* Ir(CH2CHCH2)(CO)3* on NH-precovered Ir(111), 5.6 NH nm⁻², simulation cell of 1.61 nm² in the surface plane: RPBE//rev-vdW-DF2 (remark: the same calculation in rev-vdW-DF2 missed its lab check on clean surfaces; a bond is so stretched that an adsorbate may be little more than its pieces; a ligand is bound by another atom than usual; the layer rearranges into a higher form than its reference, and a lower one may exist; an adsorbed state may be short-lived; it may split as it lands; the layer has a lower arrangement that the search missed; the search may have missed a lower arrangement of the layer) change in E_ads with respect to the pristine surface (positive = less strongly bound) 1.34 eV
* AlCl3 adsorbed on Al/Sc-terminated Al3Sc(111) precovered with 7.7 Br per nm², 1.16 nm² cell: optB88-vdW//rev-vdW-DF2 (remark: the same calculation in rev-vdW-DF2 missed its lab check on clean surfaces; it binds differently on the clean surface) change in E_ads with respect to the pristine surface (positive = less strongly bound) 1.09 eV
* WO2Cl2 adsorbed on Si-terminated tetragonal WSi2(112) precovered with 4.8 CH3 per nm², 1.24 nm² cell: optB88-vdW//rev-vdW-DF2 (remark: the same calculation in rev-vdW-DF2 missed its lab check on clean surfaces; the surface itself rearranges; the layer rearranges into a higher form than its reference, and a lower one may exist; it may split as it lands) change in E_ads with respect to the pristine surface (positive = less strongly bound) 1.71 eV
* MoBr4 adsorbed on the Si-terminated (110) face of Mo3Si after preadsorption of 7.4 CH3 species per nm², simulation cell of 1.35 nm² in the surface plane: optB88-vdW//rev-vdW-DF2 (remark: the same calculation in rev-vdW-DF2 missed its lab check on clean surfaces; it may split as it lands; the layer has a lower arrangement that the search missed; it binds differently on the clean surface) change in E_ads with respect to the pristine surface (positive = less strongly bound) 2.91 eV
* SiH3SiHSiH3 adsorbed on Si-terminated MnP-type RhSi(011) (axes b < a < c) precovered with 4.4 CH2CHCH2 per nm², simulation cell of 1.58 nm² in the surface plane: r2SCAN+rVV10//rev-vdW-DF2 (remark: the same calculation in rev-vdW-DF2 missed its lab check on clean surfaces; the layer rearranges into a higher form than its reference, and a lower one may exist; a pose with a barely broken bond is lower; an adsorbed state may be short-lived; an adsorbate has partly split) change in E_ads with respect to the pristine surface (positive = less strongly bound) 1.53 eV
* hydrogen atom adsorbed on Al/Ni-terminated NiAl (110) with a prior H coverage of 8.5 per nm², simulation cell of 1.64 nm² in the surface plane: r2SCAN+rVV10//rev-vdW-DF2 (remark: the same calculation in rev-vdW-DF2 missed its lab check on clean surfaces; the clean surface's cell may differ in width) change in E_ads with respect to the pristine surface (positive = less strongly bound) 0.38 eV
* atomic H adsorbed on Ru(10-15) precovered with 1.8 dmpd per nm², 1.69 nm² cell, dmpd: 2,4-dimethylpentadienyl: optB88-vdW//rev-vdW-DF2 (remark: the same calculation in rev-vdW-DF2 missed its lab check on clean surfaces; the clean surface's cell may differ in width) change in E_ads with respect to the pristine surface (positive = less strongly bound) -0.06 eV
* CH3O/Rh(211) with 1.7 EtCp nm⁻² preadsorbed, simulation cell of 1.78 nm² in the surface plane: RPBE//rev-vdW-DF2 (remark: the same calculation in rev-vdW-DF2 missed its lab check on clean surfaces; the clean surface's cell may differ in width) change in E_ads with respect to the pristine surface (positive = less strongly bound) 0.07 eV
* adsorbed Al(CH3)2 on the Al-terminated γ-phase TiAl(110) slab with a preadsorbed Cl coverage of 8.8 nm⁻², simulation cell of 1.37 nm² in the surface plane: optB88-vdW//rev-vdW-DF2 (remark: the same calculation in rev-vdW-DF2 missed its lab check on clean surfaces; the surface itself rearranges; the layer rearranges into a lower form than its reference; an adsorbed state may be short-lived; the search may have missed a lower arrangement of the layer; may include a further rebuilding of the surface; the layer is metastable; it binds differently on the clean surface) change in E_ads with respect to the pristine surface (positive = less strongly bound) -0.04 eV
* SiH3SiHSiH3 adsorbed on Si-terminated IrSi(011) (axes b < a < c) precovered with 4.4 PF3 per nm², simulation cell of 1.57 nm² in the surface plane: RPBE//rev-vdW-DF2 (remark: the same calculation in rev-vdW-DF2 missed its lab check on clean surfaces; an adsorbate has partly split; an adsorbed state may be short-lived) change in E_ads with respect to the pristine surface (positive = less strongly bound) 2.38 eV
* SiH3SiH2 on the Si-terminated (10-12) surface of TaSi2 precovered with 6.5 I/nm², simulation cell of 1.53 nm² in the surface plane: optB88-vdW//rev-vdW-DF2 (remark: the same calculation in rev-vdW-DF2 missed its lab check on clean surfaces; the surface itself rearranges; an adsorbed state may be short-lived; the search may have missed a lower arrangement of the layer; the clean surface was searched harder than the layer) change in E_ads with respect to the pristine surface (positive = less strongly bound) 1.75 eV
* SiH4 on Co/Si-terminated CoSi(100) in the presence of preadsorbed silicon (13.7 × 10¹⁴ atoms/cm²), simulation cell of 1.17 nm² in the surface plane: optB88-vdW//rev-vdW-DF2 (remark: the same calculation in rev-vdW-DF2 missed its lab check on clean surfaces; it may split as it lands; it binds differently on the clean surface) change in E_ads with respect to the pristine surface (positive = less strongly bound) 0.62 eV
* Ru(CH3C(CH)C(CH2)CH3) adsorbed on Ru/Si-terminated CsCl-type RuSi(110) precovered with 14.4 Si per nm², simulation cell of 0.97 nm² in the surface plane: rev-vdW-DF2 (remark: this method missed its lab check on clean surfaces; the surface itself rearranges; an adsorbed state may be short-lived; it binds differently on the clean surface) change in E_ads with respect to the pristine surface (positive = less strongly bound) -1.29 eV
* SiCl4* on Ni/Si-terminated NiSi(111) bearing 0.6 pre-adsorbed 1,4-diisopropyl-1,4-diazabutadiene (iPr-dad) molecules per nm², 1.54 nm² cell, iPr-dad: 1,4-diisopropyl-1,4-diazabutadiene: optB88-vdW//rev-vdW-DF2 (remark: the same calculation in rev-vdW-DF2 missed its lab check on clean surfaces; the clean surface's cell may differ in width) change in E_ads with respect to the pristine surface (positive = less strongly bound) -0.14 eV
* SiH3SiHSiH3 adsorbed on Si-terminated CoSi2(111) precovered with 3.4 (EtCp) per nm², 1.49 nm² cell: rev-vdW-DF2 (remark: this method missed its lab check on clean surfaces; an adsorbate has partly split; a bond is so stretched that an adsorbate may be little more than its pieces; an adsorbed state may be short-lived; the layer has a lower arrangement that the search missed; the clean surface was searched harder than the layer; the clean surface's cell may differ in width) change in E_ads with respect to the pristine surface (positive = less strongly bound) 2.10 eV
* NbH3Cp2 adsorbed on Si-terminated NbSi2(10-12) precovered with 4.9 I per nm², simulation cell of 2.05 nm² in the surface plane: optB88-vdW//rev-vdW-DF2 (remark: the same calculation in rev-vdW-DF2 missed its lab check on clean surfaces; the surface itself rearranges; the clean surface was searched harder than the layer) change in E_ads with respect to the pristine surface (positive = less strongly bound) 0.26 eV